Compound; System; Theory; Remark; Result
amorphous InGaZnO4 of low density (5.53 g/cm³); "In atom (bonded to 6 O; to 5 O without the defect; 3.78 Å from the defect) at interstitial H (charge -1; as H on metal; nearest metals Ga at 1.7 Å, Zn at 1.8 Å, Zn at 2.1 Å, Zn at 3.3 Å and Ga at 3.7 Å)"; LAK on r2SCAN geometries; "such values missed their lab check, which had only other elements; a learned potential made the glass; usually not the lowest form at this charge; includes a lasting rearrangement of the glass"; quadrupole coupling C_Q of ¹¹⁵In 333 MHz
amorphous mixed oxide of indium, gallium and zinc in the atomic proportions 2:1:1; "In atom (with a share of the trapped electrons; neighbours O at 2.16, 2.18, 2.22 and 2.26 Å; nearest metal In at 2.80 Å; 3.87 Å from the defect) at interstitial H (charge -1; as a hydroxyl; nearest metals In at 2.6 Å, In at 2.7 Å, Zn at 2.8 Å, Ga at 2.8 Å and Zn at 3.2 Å)"; r²SCAN; "such values missed their lab check, which had only other elements; a learned potential made the glass; it may ionize in a larger cell; metals trap two of the electrons, and in HSE06 such forms are almost never as stable as charge +1"; "quadrupole coupling C_Q of ¹¹⁵In -284 MHz; field-gradient asymmetry η 0.84"
amorphous mixed oxide of indium, gallium and zinc in the atomic proportions 4:2:3; "In atom (neighbours O at 2.12, 2.14, 2.21, 2.28 and 2.37 Å; H at 1.82 Å; nearest metal Zn at 3.06 Å; 1.82 Å from the defect) at interstitial H (charge -1; as H on metal; nearest metals In at 1.8 Å, In at 2.0 Å, Ga at 2.1 Å, In at 2.6 Å and In at 3.5 Å)"; HSE06 on r2SCAN geometries; "such values missed their lab check, which had only other elements; a learned potential made the glass; usually not the lowest form at this charge"; "quadrupole coupling C_Q of ¹¹⁵In -182 MHz; field-gradient asymmetry η 0.89"